W2S2TeSe in Imm2; DFT-r2SCAN (remark: doubtful: it includes the strain energy of another functional's geometry); WSSe–WSTe mixing energy (P-6m2 endmembers as reference): -3.305 meV/atom